DFT results

With r²SCAN on r²SCAN+rVV10 geometries, we obtain for a free-standing (100) film of 6 cation layers cut from antipolar orthorhombic (Pbca) ZrO2 (indexed on a 10.1 × 5.3 × 5.1 Å cell, with 3 H2O taken up on each face per 27 Å² cell) (remark: not checked against measurements) a relative energy ΔE taking the bulk m-phase (P21/c) and isolated H₂O at 0 K as zero of -95.5 meV per cation and a ΔE_bulk of the parent phase relative to the m-phase (P21/c) of 39.8 meV per cation.